First-principles data

- 3C-SiC [F-43m], La on C's site, charge +3, La relaxed off the site, no free-carrier scattering, 1e20 defects/cm³: r2SCAN + T-matrix and Boltzmann transport (remark: this method missed its lab check on dopants that give free carriers; the defect's scattering is probably a little low; may not be converged in the phonon mesh) phonon thermal conductivity at 300 K with mean free paths limited to 20 nm by boundary scattering 24.4 W m⁻¹ K⁻¹, phonon thermal conductivity at 300 K with mean free paths limited to 100 nm by boundary scattering 44.5 W m⁻¹ K⁻¹, phonon thermal conductivity at 300 K with mean free paths limited to 1000 nm by boundary scattering 62.5 W m⁻¹ K⁻¹